First-principles data

[PBE] orthorhombic Fe2CoMn in Imm2 (remark: doubtful): cell volume per atom = 10.3 Å3/atom
[PET-OMat-S (machine-learned potential)] orthorhombic Pd3Ag3Sn2 in Pmm2, strained +4.5% in shear between [010] and [100]: strain energy = 2.738 meV atom⁻¹, shear stress = 1.079 GPa
[CHGNet 0.3.0 (machine-learned potential)] Sr3HfTi2O9 in P4/mmm: lowest zone-center optical phonon frequency (negative if imaginary) = -132.7 cm^-1
[GLLB-SC] orthorhombic In2GaP3 in Imm2, +1.5% [100] uniaxial strain: calculated minimum direct band gap = 1.930 eV
[MACE-MPA-0 (machine-learned potential)] trigonal InGa2SbAs2 in P3m1: Voigt–Reuss–Hill shear modulus = 24.22 GPa, E_Hill = 62.71 GPa, single-crystal elastic constant C11 = 88.58 GPa, single-crystal elastic constant C12 = 34.00 GPa, single-crystal elastic constant C13 = 28.47 GPa, single-crystal elastic constant C33 = 98.65 GPa
[PBEsol] AuAg2Bi in P-6m2: ρ_0λ along c = 12.49 10⁻¹⁶ Ω m²
[MACE-MPA-0 (machine-learned potential)] monoclinic Hf2SiN4 in Cc: lowest zone-center optical phonon frequency (negative if imaginary) = 71.33 cm^-1
[PBE] cubic LiPt2 in Fd-3m: calculated bandgap = 0.00 eV
[vdW-DF2] trigonal ordered InP0.25Sb0.75 in P3m1, biaxially strained by -1.6% in the (0001) plane: cell volume per atom = 36.7 Å3/atom
[r2SCAN] monoclinic AgIn in Pm, biaxially strained by +1.6% in the (001) plane: a = 5.561 Å, b = 4.771 Å, c = 8.264 Å, ρ = 8.743 g cm⁻³, average nearest-neighbour interatomic distance = 2.906 Å, shortest center-to-vertex distance in the In coordination polyhedron = 2.883 Å
[HSEsol] ScAl4BN6 in P3m1, at 3 GPa: calculated minimum direct band gap = 3.532 eV
[PBE] 24R-SiC in R3m, biaxially strained by -1.2% in the (0001) plane: a = 3.058 Å, c = 60.87 Å, ρ = 3.241 g cm⁻³, average nearest-neighbour interatomic distance = 1.878 Å, shortest center-to-vertex distance in the Si coordination polyhedron = 1.877 Å, distance from Si to its farthest first-shell neighbor = 1.900 Å; vs lab value: unstrained SiC (27R, R3m): a = 3.08, c = 68 Å; unstrained SiC (6H, P63mc): density 3210 kg/m³, or 3.21 g/cm³ (300 K)
[r2SCAN] hexagonal ZrMoN2 in P-6m2: formation energy = -1.00 eV/atom
[PBE+U] orthorhombic Ba4La2Fe7O15 in Cmmm: magnetic moment per atom = 1.07 μ_B/atom
[r2SCAN] tetragonal Cd4CCl4 in I4/mmm: a = 4.760 Å, c = 15.43 Å, ρ = 5.731 g cm⁻³, average nearest-neighbour interatomic distance = 2.586 Å
[PBE] Mo2Se2TeS, sheet (remark: without LO-TO splitting): highest optical phonon frequency at Γ = 332 cm^-1